First-principles data

trigonal ordered Sc0.5Ga0.25Al0.25N (space group P3m1) by GGA-PBEsol → K0 164 GPa
monoclinic ordered TlBr0.6I0.4 (space group C2/m) by HSE → calculated VBM–CBM gap 2.72 eV
rhombohedral KHBr2 (space group R-3m), -2.4% uniaxial strain along [1-100] by HSE → lowest optical phonon frequency at Γ (imaginary shown as negative) 51.15 cm^-1
trigonal Bi4As2S3 (space group P-3m1) by rVV10 → formation energy from the elements -0.24 eV per atom